Computed values

Bi₄Mg₂SrBa₂ (space group C2/m, #12) / r2SCAN meta-GGA / average distance from the Bi site to the atoms in its nearest-neighbour shell: 2.989 Å